crystal	space group	case	functional	isomer shift against Ir metal (Ir) [mm/s]
IrLa4PSe2	P2/m	iridium-193 Mössbauer spectra	r²SCAN+rVV10	3.74
Ir3Rh3V2	P-6m2	iridium-193 Mössbauer spectra	DFT-r2SCAN	0.95